Simulation summary

| formula | space group | theory | theoretical least direct gap [eV] |
|---|---|---|---|
| ThNI (thorium nitride iodide) | P4/nmm | r2SCAN+D4 | 3.10 |